amorphous In-Ga oxide (In:Ga = 3:1), O atom (neighbours Ga at 1.98 Å (which has 4 O), Ga at 2.08 Å (5 O), In at 2.24 Å (5 O), In at 2.29 Å (5 O); 2.19 Å from the defect) at an O vacancy (charge +2; the missing O was bonded to 2 In and 1 Ga; nearest metals In at 2.3 Å, Ga at 2.3 Å, In at 2.4 Å, Ga at 3.2 Å and In at 3.4 Å) by r2SCAN with half a core hole (remark: such values missed their lab check; a learned potential made the glass; includes a lasting rearrangement of the glass) => change in oxygen K-edge X-ray absorption onset energy from that of the same atom without the defect -0.28 eV, centre-of-gravity shift of the O K-edge absorption spectrum with respect to the same atom in the defect-free cell -0.48 eV
a-In–Ga–Zn–O with cation ratio In:Ga:Zn = 1:3:2, Ga atom (bonded to 4 O; 3.86 Å from the defect) at interstitial H (charge -1; as H on metal; nearest metals Zn at 1.7 Å, Zn at 1.7 Å, Ga at 2.6 Å, Ga at 3.0 Å and Zn at 3.6 Å) by LAK on r2SCAN geometries (remark: such values missed their lab check; a learned potential made the glass; usually not the lowest form at this charge) => C_Q(⁷¹Ga) -20.6 MHz
WC (P-6m2, hexagonal), Be diffusion via vacancies, C-site species + V_C pair, chemical-potential range cut off by elemental precipitation or spontaneous vacancies, stability against other compounds not imposed by RPBE on r2SCAN geometries (remark: the same calculation in r2SCAN missed its lab check; diffusion in real samples may be far faster) => diffusion activation energy at the equilibrium vacancy concentration under W-rich conditions 4.58 eV, diffusion activation energy at the equilibrium vacancy concentration under C-rich conditions 4.99 eV
3C-SiC (F-43m), Cr on Si's site, 3C polytype, charge +1, spin 1/2, about D2d symmetry, nucleus: Si with 4 C at 1.88 to 1.90 Å, 3.1 Å from the atom with the most spin, mean of 8 alike by DD-PBE0 on HSE06 geometries => N↑ − N↓ in the atom's Voronoi cell 0.009 electrons